Compound & Space group & Theory & V/N [Å^3/atom] \\
\hline
HgZn4Te5 & I-4m2 & DFT-HSE06 & 30.2 \\
SrNiZnAl2 & I4mm & DFT-PBEsol & 18.8 \\